Calculated properties

crystal & space group & functional & max. atomic spin moment m_s [Bohr magnetons] \\
\hline
NbNiBa2O6 & Fm-3m & r²SCAN & 1.220 \\